{"compound": "interstitial carbon close to the interface of SiO₂ with the (11̄00) face of 4H-SiC", "system": "located 0.6 Å inside the amorphous SiO₂ layer from interface 2, coordinated by 1 O + 1 Si at charge +2 and by 3 Si at charge -2", "method": "HSE", "remark": "one site in one model; includes a wider rearrangement of the stack; this method missed its lab check; includes rebonding", "Franck–Condon level for -1 → 0 above the valence band top of 4H-SiC [eV]": 1.34, "reorganisation energy released in charge state 0 after vertical charge transition from -1 [eV]": 1.56, "total mass-weighted displacement, 0/-1 [amu^½ Å]": 15.2}